Simulation summary

formula & space group & method & remark & mixing energy relative to Cu3VTe4 and Ag3VTe4 in the P-43m structure [meV per atom] \\
\hline
CuAg2VTe4 & P-42m & hybrid DFT (HSE06) & doubtful: it includes the strain energy of another functional's geometry & -3.419 \\